DFT results

We ran r2SCAN meta-GGA on thallium(I) hexafluoroarsenate (space group Fm-3m) and found that its ρ is 3.51 g/cc, its E_hull (compound itself excluded from the hull) is 42 meV per atom and its cohesive energy is 3.57 eV atom⁻¹.
We ran r2SCAN+rVV10 on BaAg2SnTe4 (space group I222) and found that its shear modulus μ is 12 GPa and its Young's modulus (Y) is 32 GPa.
We ran HSEsol on K2CuAuCl6 (space group P21/c) and found that its atomic volume is 26.4 Å3/atom.
When GdAu6Cd (space group Fm-3m) is calculated with r2SCAN meta-GGA, the bulk modulus is 116 GPa.
We ran G0W0@r2SCAN on TeI2 (space group P21/c) (start: r²SCAN) and found that its min. E_g^dir (G0W0, r2SCAN start) is 1.57 eV and its energy of the minimum direct gap above E_g in r²SCAN-based G₀W₀ is 0.20 eV.
When Th(SeO3)F2 (space group P-1) is calculated with r2SCAN+rVV10, the atomic volume is 14.4 Å3/atom.
We ran a test of r2SCAN's magnetic order (no splitting calculated) on LiCuFeF6 (space group Pc) and found that its HSE06 mean altermagnetic band splitting is 0.000 eV.
We ran r2SCAN meta-GGA on Sr3Ir2O9 (space group R-3m) and found that its maximum on-site magnetic moment is 0.93 Bohr magnetons, its magnetization is 0.00 T and its ferromagnetic stabilization energy relative to the lowest competing magnetic order is -155 meV per magnetic atom.
When Y2BiO3Br3 (space group C2/m) is calculated with r2SCAN meta-GGA, the heat of formation is -2.51 eV atom⁻¹.
When Cu3Mg(OH)6Cl2 (space group R-3m) is calculated with constrained RPA (on PBEsol's bands without spin), the on-site Coulomb repulsion U in the frontier d bands from constrained RPA is 2.6 eV, the U/W for the frontier d manifold in the constrained random-phase approximation is 2.16 and the ion-to-ion electron-transfer cost over the orbitals' spread due to hopping is 1.95.
When TlC19F5 (space group P3) is calculated with HSE06 hybrid DFT, the calculated direct gap E_g^dir is 0.09 eV.
We ran DFT (PBE) on Sc4CuTe2 (space group I4/mcm) and found that its ρ is 5.07 g/cc, its cohesive energy is 4.23 eV atom⁻¹ and its DOS at the Fermi level is 0.91 per eV per atom.
When CaFe2S4 (space group C2/c) is calculated with r2SCAN meta-GGA, the maximum on-site magnetic moment is 3.35 Bohr magnetons, the magnetization is 0.00 T and the ferromagnetic stabilization energy relative to the lowest competing magnetic order is -497.9 meV per magnetic atom.
We ran r2SCAN+rVV10 on MnSc2Se4 (space group Fd-3m) and found that its ρ is 4.51 g/cc, its E_hull (compound itself excluded from the hull) is 4 meV per atom and its cohesive energy is 4.92 eV atom⁻¹.
We ran vdW-DF-cx on PbBr2 (space group Fm-3m) and found that its total magnetic moment per atom is 0.00 Bohr magnetons per atom.
When Mn7O8 (space group I-4) is calculated with r2SCAN+U, the atomic volume is 13.0 Å3/atom.